{"formula": "Fe-Mn-Co-Ni compound FeMnCo₂Ni₈", "sg": "P-31m", "xc": "DFT (PBEsol)", "bulk elastic modulus [GPa]": 215}